First-principles data

According to r2SCAN+rVV10//rev-vdW-DF2, the reaction NH3* + Br* → NH2* + HBr* on Mo(110) precovered with 3.6 Br per nm² (1.12 nm² cell) (remark: not checked against measurements) has a Δ_rE for separately adsorbed species of 1.68 eV.

According to rev-vdW-DF2, CH3C(C)CC(CH2)CH2* + O* → CH3C(C)CC(CH)CH2* + OH* on Ru(10-15) (remark: not checked against measurements) has a Δ_rE for separately adsorbed species of 0.31 eV.